With r2SCAN, we obtain for BaCoSi₂ [R-3m, No. 166] a net magnetization of 0.00 μB per atom.